Calculated properties

| crystal | symmetry | system | method | remark | ionization potential (IP) [eV] |
|---|---|---|---|---|---|
| CsLiMgS2 | I-4m2 | (100) surface, 8.3 Å film | HSE06 | - | 5.67 |
| Pb3 S1 Se2(112̄0) surface | P3̄m1 | 4.3 Å thick film | PBEsol | - | 4.80 |
| GaNbO4 | I41md | (110) surface, 4.6 Å film | HSE06 | - | 9.04 |
| As1 In2 Sb1(110) surface | Pmc2₁ | 3.9 Å thick film | PBEsol | - | 4.94 |
| Tl2Pb2Se3 | C2/m | (110) surface, 8.2 Å film | GAM | - | 4.45 |
| K1 Na1 O2 Zn1(001) surface | C2/c | 8.9 Å thick film | HSE12 | - | 4.78 |
| Cs2 Ni1 Pt2 Se4(110) surface | Fmmm | 5.7 Å thick film | r2SCAN+rVV10 | - | 3.62 |
| Ca2 O3 Sr1(101̄0) surface | P3̄m1 | 6.0 Å thick film | r2SCAN | - | 2.00 |
| Co1 Cu1 P2 Sr2(112̄0) surface | P6̄m2 | 3.9 Å thick film | HSE12s | - | 3.82 |
| As1 Ba1 O6 Sb1(112̄0) surface | P312 | 10.3 Å thick film | LDA | - | 6.86 |
| As1 Ga1 Si1 Te1 | P3m1 | 2D sheet, 3-layer stack | HSE06+D3 | doubtful | 5.72 |
| Br6 Ge1 Tl1 Y1(112̄0) surface | P312 | 3.6 Å thick film | PBEsol | doubtful: the cell's symmetry or starting geometry may have kept it from a lower structure | 6.26 |
| Ba5 Se4 Te1(100) surface | Immm | 9.4 Å thick film | r2SCAN | - | 4.12 |
| Pb1 S1 Se1 Sn1(010) surface | Cm | 12.6 Å thick film | PBEsol | - | 4.67 |
| Mg1 O6 Si2 Sn1 | R3 | 2D sheet, 3-layer stack | HSE06+D3 | doubtful | 3.25 |
| Rb2TeCl2Br4 | I4/m | (101) surface, 12.2 Å film | SCAN+rVV10 | - | 6.34 |
| Cl5 Cs2 Nb1 Se1(100) surface | I4mm | 3.6 Å thick film | r2SCAN | - | 6.38 |
| Al1 In3 N3 P1(010) surface | Cm | 10.7 Å thick film | PBEsol | - | 4.55 |
| Hf2 S7 Se3 Zr3 | Cm | 2D sheet, 2-layer stack | HSE06+D3 | - | 6.51 |
| As2 Ba6 Pt1(010) surface | C2/m | 4.6 Å thick film | r2SCAN | - | 2.27 |
| H2 K1 Mn1 O5 P1(100) surface | Pmn2₁ | 8.5 Å thick film | r2SCAN | not the ground state | 4.81 |
| RbBa2TaO5 | Immm | (100) surface, 4.0 Å film | HSE06 | - | 4.43 |
| Ba1 Bi1 Cu1(112̄0) surface | P6̄m2 | 11.6 Å thick film | r2SCAN | - | 3.28 |
| Bi1 Na1 Rb1 Tl1 | - | (112̄0) surface slab, thickness ≈ 11 Å, indices referred to the ordered cell | HSE12s | - | 3.10 |
| zinc metatitanate(110) surface | Cmc2₁ | 11.8 Å thick film | OFR2 | - | 6.86 |
| SrCa4S5 | C2/m | (100) surface, 11.6 Å film | r2SCAN | - | 4.63 |
| Al3 As1 In1 P3(010) surface | Cm | 6.0 Å thick film | r2SCAN | - | 5.65 |
| Cd3 Hg2 S1 Te4(010) surface | P1 | 4.5 Å thick film | vdW-DF2 | - | 5.57 |
| zirconium dioxide(010) surface | C2/m | 16.3 Å thick film | r2SCAN | - | 6.70 |
| F5 In1 Ti1(010) surface | Imm2 | 4.5 Å thick film | PBEsol | - | 7.55 |
| Ca1 Cl6 Cs1 Sb1(112̄0) surface | P312 | 10.5 Å thick film | r2SCAN | - | 6.96 |
| Ca4 F2 O3(110) surface | C2/m | 12.6 Å thick film | LDA | - | 4.39 |